First-principles data

At the r2SCAN+U, with HSE06's ε∞ level, delafossite cuprous ferrite (No. 166) shows a frequency of the highest optical mode at the Γ point (LO–TO splitting included) of 706 cm-1.
According to r2SCAN+U, with HSE06's ε∞, VSbO3 (No. 62) has a frequency of the highest optical mode at the Γ point (LO–TO splitting included) of 687 cm-1 and a largest principal refractive index of 2.56.
At the r2SCAN+U, with HSE06's ε∞ level, SrFeP2O7 (No. 14) shows a frequency of the highest optical mode at the Γ point (LO–TO splitting included) of 1205 cm-1 and a Pekar factor 1/ε_∞ − 1/ε_0 of 0.234.
At the r2SCAN, with HSE06's ε∞ level, TiNbVO6 (No. 8) shows a frequency of the highest optical mode at the Γ point (LO–TO splitting included) of 872 cm-1 and a largest principal refractive index of 2.45.